According to PBEsol, Si: silicon with 1 F and 1 Sn added, and 3 Si removed, in charge state −1, structure 2d2a2c has an energy from the start of -0.99 eV.